Computed values

With r²SCAN on r²SCAN+rVV10 geometries, we obtain for a surface Al atom (bonded to 2 F and 3 O, and to Cl of the adsorbate; 3.3 Å below the adsorbate-free surface's top heavy atom) beside intact adsorbed TiCl4 on a-Al2O3 (7.2 F/nm²) (adsorption density 0.90 nm⁻²) (remark: one small patch, and a learned potential made the glass; the surface is metastable, as it has a lower form; partly dissociated, with a bond stretched by over 18%; a bond of the surface opens) an initial-state Bader charge of Al (no core hole) of 2.52 e and a final-state partial charge on Al from Bader analysis, including the charge of the core hole of 2.96 e.